## α-cristobalite SiO2(101) with 4.9 single silanols per nm², reaction Mg-O-H* + SiMe3(NMe2) → Mg-O-SiMe3* + HNMe2 (next cycle's ligand exchange; following O-H* + MgCp2 → O-Mg(C5H5)* + CpH and then O-Mg(C5H5)* + H2O → O-Mg(OH)* + CpH; the grafted Mg is bonded to two O and one OH of the surface), 1.63 nm² cell
RPBE//r2SCAN+rVV10 results
remark: r2SCAN+rVV10 missed its lab check on barriers; a higher saddle may lie on the way; the reference surface relaxed to a lower form; the saddle covers only part of the step; the starting fragment isn't quite the equation's
ΔE‡ relative to the adsorbed reactants: 0.83 eV
transition-state energy relative to the separated reactants: 0.56 eV